Measurements on Y2O3 (cubic, Ia-3) find a mean surface energy of 1.66 J/m² (surface enthalpy).
Task: estimate the DFT (PBEsol) result for the (0001) surface plane of yttrium(III) oxide (R3̄c) (7.5 Å thick film).
Answer: surface energy σ 1.5 J/m^2

Task: estimate the DFT (LDA) result for the (100) surface plane of CNTi₄ (C2/m) (13.4 Å thick film) (remark: doubtful: it includes the strain energy of another functional's geometry).
Answer: surface energy σ 2.4 J/m^2

Task: estimate the r²SCAN+D3(BJ) result for the (100) surface plane of Ge₂Re (C2/m) (4.0 Å thick film) (remark: doubtful: it includes the strain energy of another functional's geometry).
Answer: surface energy σ 2.0 J/m^2

Task: estimate the PW91 result for the (111) surface plane of delta-titanium(II) hydride (Fm3̄m) (5.1 Å thick film) (remark: doubtful: it includes the strain energy of another functional's geometry).
Answer: surface energy σ 1.3 J/m^2

Q: What does DFT (r2SCAN) give for the (0001) surface plane of AlO₃V (R3̄) (18.2 Å thick film) (remark: doubtful: it includes the strain energy of another functional's geometry)?
A: The surface energy σ is 1.9 J/m^2.

Task: estimate the PET-OMat-S (machine-learned potential) result for the (100) surface plane of Ge₂LaPd₂ (I4/mmm) (8.7 Å thick film).
Answer: surface energy σ 1.0 J/m^2

Q: What does Stillinger-Weber (force field) give for the (101̄0) surface plane of hexagonal gallium mononitride (11.0 Å thick film)?
A: The surface energy σ is 2.1 J/m^2.

Q: What does DFT (r2SCAN) give for the (010) surface plane of nickel trialuminide (P2₁/m) (8.6 Å thick film) (remark: doubtful: it includes the strain energy of another functional's geometry)?
A: The surface energy σ is 1.2 J/m^2.

Task: estimate the DFT (PBE) result for the (10-10) surface of MgAu2Al (P63/mmc) (3.8 Å film).
Answer: surface energy σ 1.2 J/m^2

Task: estimate the MEAM (force field) result for the (110) surface plane of CoMn₂Ni (P4/mmm) (4.0 Å thick film).
Answer: surface energy σ 1.3 J/m^2

Task: estimate the SevenNet-l3i5+D3(BJ) (machine-learned potential) result for the (101̄0) surface plane of wurtzite indium monoantimonide (7.9 Å thick film).
Answer: surface energy σ 0.4 J/m^2

Task: estimate the PBE+D3(BJ) result for the (100) surface plane of rutile germanium oxide (P4₂/mnm) (11.1 Å thick film) (remark: doubtful: it includes the strain energy of another functional's geometry).
Answer: surface energy σ 1.2 J/m^2

Task: estimate the PET-OMat-S+D3(BJ) (machine-learned potential) result for the (100) surface of NaNO2 (Imm2) (3.5 Å film).
Answer: surface energy σ 0.3 J/m^2

Task: estimate the DFT (PBE) result for the (112̄0) surface plane of C₂SiW (R3m) (9.3 Å thick film) (remark: doubtful: it includes the strain energy of another functional's geometry).
Answer: surface energy σ 1.9 J/m^2

Task: estimate the SevenNet-l3i5 (machine-learned potential) result for the (112̄0) surface plane of silver chromium disulfide (R3m) (3.5 Å thick film).
Answer: surface energy σ 0.3 J/m^2

In the lab, GaAs (zinc-blende, F-43m) shows a surface energy of 0.86 J/m² ((110) face).
Q: What does bond-order (force field) give for the (10-10) surface of wurtzite GaAs (P63mc) (13.7 Å film)?
A: The surface energy σ is 0.9 J/m^2.